Computed values

DFT (PBE) run on YSc2In3N6 (Cm), +1.2% biaxial strain in the (001) plane finished: volume per atom = 13.0 A^3/atom
PET-OMAD-S (machine-learned potential) run on PtPdTe2Se2 (Pm), at 1.5 GPa finished: volume per atom = 21.2 A^3/atom
DFT (PBEsol) run on In5P3Bi2 (I-4m2) finished: volume per atom = 29.9 A^3/atom
DFT (PBE) run on Pb2ZrTiO6 (I4/m) (remark: doubtful) finished: electron effective mass = 0.84 m₀
PET-OMAD-S (machine-learned potential) run on ordered In0.8Ga0.2Sb (Imm2) finished: formation energy per atom = -0.08 eV atom⁻¹
DFT (PBE) run on ordered PbS0.75Se0.25 (C2/m) (remark: doubtful) finished: electron effective mass = 0.15 m₀
DFT (PBEsol) run on tetragonal BaTiO3 (P4mm), at 8 GPa (remark: doubtful) finished: lowest q = 0 optical phonon frequency ν_opt (minus sign if imaginary) = 16.94 cm^-1
DFT (LDA) run on ZrSeTe, two-dimensional crystal, +1% biaxial strain in its plane (remark: doubtful) finished: DOS near EF (about ±0.2 eV) = 0.223 states/eV per atom